[r2SCAN] WGaP (C2): average DOS within approximately ±0.2 eV of the Fermi level = 0.269 states/eV per atom